Computed values

At the r2SCAN+SOC level, tetragonal lanthanum iridium gallium silicide La2Ir4GaSi3 [P-4m2] shows an E_form of -1.04 eV/atom.